Computed values

At the PBEsol level, the band of the N-H stretch of weakly hydrogen-bonded NH bonded to two Si (one mode per cell) at the reacting site before the step N-H* + SiMe2(NMe2)2 → N-SiMe(NMe2)2* + CH4 on β-Si3N4(0001) with surface densities of 6.0 nm⁻² for NH2 and 6.0 nm⁻² for NH (in-plane cell area of 1.5 nm²) (remark: such values missed their lab check in r2SCAN+rVV10) shows a harmonic wavenumber of 3162 cm-1. According to rev-vdW-DF2, the band of the bend of SiH bonded to three Si (2 modes per cell) at the reacting site after the step GeH4(g) → GeH3* + H* (at an adatom and the nearest rest atom (bare Si and bare Si)) on clean Si(111)-2×2 with adatoms (in-plane cell area of 1.5 nm²) (remark: the product may have lower forms) has a harmonic wavenumber (intensity-weighted mean) of 603 cm-1. According to r2SCAN, silicon at the gallium position (Si(Ga)) in wurtzite GaN (P6_3mc, hexagonal) (charge +1, C3v symmetry, local vibrational mode: the 4th highest of 5, 2-fold degenerate, in a phonon gap) (remark: its lab check passed, but had no case like this) has a harmonic wavenumber of 397 cm-1 and a harmonic wavenumber (³⁰Si in place of ²⁸Si at the defect's Si) of 392 cm-1. According to PBEsol at r2SCAN's lattice, carbon at the silicon position paired with the sodium interstitial (C(Si)–Na(i)) in low quartz (O2Si) (charge +1, C1 symmetry, local vibrational mode: the 2nd highest of 5, in a phonon gap) (remark: its lab check passed, but had no case like this) has a harmonic wavenumber of 976 cm-1. According to rev-vdW-DF2, the band of the antisymmetric Hf-O stretch of OH bonded to two Hf (one mode per cell) on amorphous HfO2 with 6.7 OH per nm² (1.2 nm² cell) (remark: such values missed their lab check in r2SCAN+rVV10; one small patch, and a learned potential made the glass; less sure, as it couples to atoms that were held) has a harmonic wavenumber of 614 cm-1. According to RPBE at r2SCAN's lattice, carbon at the oxygen position paired with the hydrogen interstitial (C(O)–H(i)) in α-Al2O3 (R-3c, rhombohedral) (charge 0, C1 symmetry, local vibrational mode: the 2nd highest of 2, a bend or wag of H across its bond to C) has a harmonic wavenumber of 1159 cm-1. At the RPBE at r2SCAN's lattice level, C on Si's site next to Mg on Si's site in 4H-SiC (P63mc) (4H polytype, charge 0, C1 but nearly Cs symmetry, local vibrational mode: the 2nd highest of 4) (remark: the ground state's spin is unsure; may lie within the host's longitudinal optical band) shows a harmonic wavenumber of 972 cm-1. At the ωB97X-D3(BJ) level, gaseous SiH2Cl⁺ (singlet, cation of: chlorosilyl radical) shows a harmonic wavenumber (mode 1 of 6 in ascending order) of 633 cm-1, a harmonic wavenumber (mode 2 of 6 in ascending order) of 692 cm-1, a harmonic wavenumber (mode 3 of 6 in ascending order) of 715 cm-1, a harmonic wavenumber (mode 4 of 6 in ascending order) of 951 cm-1, a harmonic wavenumber (mode 5 of 6 in ascending order) of 2332 cm-1 and a harmonic wavenumber (mode 6 of 6 in ascending order) of 2386 cm-1.